Calculated properties

compound; symmetry; case; functional; shortest Ar–O separation, defect charge 0 [Å]
Aurivillius-phase SrBi2Ta2O9; Cmc21; interstitial Ar; DFT-HSE06; 2.64